H_Al in NiAl(110) (Al/Ni-terminated, site depth 4.2 Å) (H sits at the side of the vacancy, whose formation is included) was studied in rev-vdW-DF2 (remark: this method missed its lab check on pure metals), where its substitution energy (H taken from gaseous ½ H2, Al returned to solid Al) equals 2.57 eV.